DFT results

With LDA, we obtain for SiGe (P21) a mixing enthalpy (reference states: Ge and Si, both in space group P43212) of 27.79 meV atom⁻¹.